- the reaction cyclo[C(CHC)CCHCHCH]* + O* → cyclo[C(CHC)CCCHCH]* + OH* on Ru(0001): rev-vdW-DF2 d(C–H) at the transition state for the bond being cleaved 1.47 Å, r(H···O) of the newly forming bond in the transition structure 1.21 Å, magnitude of the imaginary vibrational wavenumber at the saddle point, slab kept rigid 1494 1/cm, total net Bader charge of the adsorbed species in the TS geometry -1.75 e, ZPVE correction to the forward barrier height -0.11 eV